{"formula": "MgZrPdAg", "sg": "F-43m", "xc": "PET-OMAD-S (machine-learned potential)", "volume [Å³ per atom]": 17.7}
{"formula": "CaTaP2", "sg": "R-3m", "xc": "r2SCAN meta-GGA", "volume [Å³ per atom]": 19.2}
{"formula": "ordered Ge0.3Si0.7", "sg": "R3m", "xc": "DFT (PBEsol)", "volume [Å³ per atom]": 20.8}
{"formula": "Sr2MgAs2", "sg": "Cmc21", "xc": "r2SCAN meta-GGA", "volume [Å³ per atom]": 28.9}
{"formula": "CoPtCu10", "sg": "C2/m", "case": "at 6 GPa", "xc": "MACE-MPA-0 (machine-learned potential)", "volume [Å³ per atom]": 11.9}
{"formula": "Pt2CuAl", "sg": "Fm-3m", "xc": "r2SCAN meta-GGA", "volume [Å³ per atom]": 13.8}
{"formula": "WNb3C4", "sg": "P-6m2", "xc": "r2SCAN meta-GGA", "volume [Å³ per atom]": 11.3}
{"formula": "Hf2N2O", "sg": "I4/mmm", "xc": "r2SCAN meta-GGA", "volume [Å³ per atom]": 17.1}